Simulation summary

| Formula | Symmetry | System | Functional | Remark | Result |
|---|---|---|---|---|---|
| reaction Ti(HN(CH3)2)(N(CH3)2)2Cp(NH)* → Ti(N(CH3)2)2Cp(NH)* + HN(CH3)2* on N/Ti-terminated TiN(100) | - | - | harmonic transition-state theory on RPBE//rev-vdW-DF2 | only an estimate, as no saddle converged | log10 of the forward rate constant in s⁻¹ (200 °C) 13.0; log10 of the forward rate constant in s⁻¹ (300 °C) 13.1; log10 of the forward rate constant in s⁻¹ (400 °C) 13.1; log10 of the backward rate constant in s⁻¹ (300 °C, per site at unit coverages) 8.2 |
| MgZn7Se8 | F-43m | interstitial B, an ordered alloy | r²SCAN with HSE06 band edges | a lower state may be missing; the guest may have taken a host atom's site; the host's gap may be too narrow | transition level above valence band (+3/+1) 1.00 eV; transition level below conduction band (+3/+1) 1.50 eV |
| cyclo[CH(SiCl3)CHCHCHCH]* → (Cp)* + SiCl3* on the Sc/Si-terminated ScSi(010) surface (axes c < a < b) | - | - | harmonic transition-state theory on optB88-vdW//rev-vdW-DF2 | the same calculation in rev-vdW-DF2 missed its lab check on barriers; no saddle was found on the path | log10 of the forward rate constant in s⁻¹ (200 °C) 13.0; log10 of the forward rate constant in s⁻¹ (300 °C) 13.1; log10 of the forward rate constant in s⁻¹ (400 °C) 13.1; log10 of the backward rate constant in s⁻¹ (300 °C, per site at unit coverages) -8.0; log10 of the reaction probability per collision from the gas (300 °C) 0.0 |
| cubic Y2O3 | - | H-Ca pair (H_i–Ca_Y), charge 0, C1 symmetry, atom: the defect's H, with 1 O, 2 Y and 1 Ca as neighbours | r2SCAN | - | single-atom (Einstein) wavenumber (stiffest axis, with all other atoms held) 3325 cm-1; single-atom (Einstein) wavenumber (middle axis, with all other atoms held) 919 cm-1; single-atom (Einstein) wavenumber (softest axis, with all other atoms held) 728 cm-1 |
| a Si vacancy near the interface of Si3N4 on Si(111) | - | 4.6 Å into the Si from interface 1, at a site bonded to 4 Si | HSE06 | one site in one model; this method missed its lab check | isotropic Si-29 hyperfine coupling of the atom with the most spin (charge state -1) -359.6 MHz |
| Al2O3/In0.5Ga0.5As(001) stack (cation-terminated substrate) | - | O atom (bonded to 3 Al at 1.78 to 1.87 Å; 2.9 Å from the defect's centre; 2.3 Å into the amorphous Al2O3 from the interface) at a Ga dangling bond (backed by two As and one O) with added OH (charge 0; 0.2 Å into the amorphous Al2O3 from the interface) in a stack | HSE06 ΔSCF | atoms' shifts narrowly missed their lab check; one small model of the interface; the alloy is an ordered stand-in | core-level O 1s binding-energy shift (relative to the mean line inside the amorphous Al2O3 without the defect) -0.06 eV |
| gas-phase conversion of WH3Cl2 to WH4Cl via protonolysis by H2 with release of HCl | - | - | collision-limit rate theory on r²SCAN-D4//ωB97X-D3(BJ) | the same calculation in ωB97M-V missed its lab check on rates; no saddle was found, and the real rate may be far lower; a second search found a slower path, over a saddle; strong spin-orbit coupling is left out | log10 of an upper bound on the rate constant in cm³ molecule⁻¹ s⁻¹ (100 °C, high-pressure limit) -28.7; log10 of an upper bound on the rate constant in cm³ molecule⁻¹ s⁻¹ (200 °C, high-pressure limit) -24.2; log10 of an upper bound on the rate constant in cm³ molecule⁻¹ s⁻¹ (300 °C, high-pressure limit) -21.3; log10 of an upper bound on the rate constant in cm³ molecule⁻¹ s⁻¹ (400 °C, high-pressure limit) -19.3 |
| alpha-Al2O3 | - | Zn-C pair (Zn_Al–C_Al), charge +2, spin 1, about C1 symmetry, nucleus: O with 2 Al at 1.86 to 1.90 Å and 1 Zn at 1.96 Å, with the most spin | r²SCAN on HSE06 geometries | in a test radical the isotropic part was over 25% off the all-electron value | isotropic ¹⁷O hyperfine coupling a -43.8 MHz; axial ¹⁷O hyperfine coupling b (A∥ = a + 2b) -51.1 MHz |
| surface reaction CH2C(C)CH* → CH2CC* + CH* on η2 CuAl(001) (Al/Cu termination, b < c < a setting) | - | - | harmonic transition-state theory on r²SCAN+rVV10//rev-vdW-DF2 | the same calculation in rev-vdW-DF2 missed its lab check on barriers | log10 of the forward rate constant in s⁻¹ (200 °C) -0.8; log10 of the forward rate constant in s⁻¹ (300 °C) 1.6; log10 of the forward rate constant in s⁻¹ (400 °C) 3.4; log10 of the backward rate constant in s⁻¹ (300 °C, per site at unit coverages) -1.4 |
| orthorhombic Sb2Se3 | - | substitutional Mg impurity at the Sb site, on the 4c site with 6 Se neighbours at a mean 2.95 Å | DD-RSH-CAM | this method missed its lab check | transition level above valence band (+1/-1) 0.36 eV; transition level below conduction band (+1/-1) 1.01 eV |
| alpha-quartz GeO2 | P3121 | Si on Ge's site, charge 0, C2 symmetry, local vibrational mode: the 9th highest of 10, in a phonon gap | r2SCAN | its lab check passed, but had no case like this | harmonic wavenumber 376 cm-1; harmonic wavenumber (³⁰Si in place of ²⁸Si at the defect's Si) 374 cm-1 |
| unsupported (-111) nanosheet comprising 6 cationic layers of m-HfO2 (P21/c) | - | bare, doped with 2 Nd for Hf and 1 O vacancy per 44 Å² cell, dopants in the outermost cation layer | r²SCAN+rVV10 | not checked against measurements | mean change on doping in the bond vectors of cation layer 1 (counted from the face near the dopants) 0.52 Å; mean change on doping in the bond vectors of cation layer 2 (counted from the face near the dopants) 0.08 Å; mean change on doping in the bond vectors of cation layer 3 (counted from the face near the dopants) 0.02 Å; mean change on doping in the bond vectors of cation layer 4 (counted from the face near the dopants) 0.01 Å; mean change on doping in the bond vectors of cation layer 5 (counted from the face near the dopants) 0.00 Å; mean change on doping in the bond vectors of cation layer 6 (counted from the face near the dopants) 0.00 Å |